First-principles data

crystal, case, functional, remark, C_Q(⁶⁷Zn) [MHz], local spin population from Voronoi analysis [electrons]
ZnO, "Cu_Zn–S_O, charge +1, spin 1, about Cs symmetry, nucleus: Zn with 3 O at 1.94 to 1.95 Å and 1 S at 2.29 Å, 3.72 Å from the atom with the most spin, mean of 2 alike", PBEsol on HSE06 geometries, another electronic state than HSE06's, 16.2, 0.015